wurtzite AlN (space group P6₃mc, #186), substitutional Ga on the Al site next to substitutional Zn on the Al site (GaAl–ZnAl), charge 0, spin 1/2, about Cs symmetry, nucleus: Al with 4 N at 1.89 to 1.90 Å, 2.89 Å from the atom with the most spin; PBEsol on HSE06 geometries (remark: the isotropic part lacks core polarization); isotropic ²⁷Al HFCC: 4.14 MHz; ²⁷Al dipolar hyperfine coupling b (A∥ = a_iso + 2b): 0.35 MHz